## AgCuIn₄ in Cccm, neutral In-on-Ag antisite defect (In_Ag), supercell size: 36 atoms, reference: pure elements
PET-OMAD-S (machine-learned potential) results
formation energy: 0.51 eV

## MoNiB2 in Pnma, neutral Ni vacancy, 32-atom cell
HSE03 results
density of states within about 0.4 eV of the Fermi level: 0.226 states/eV per atom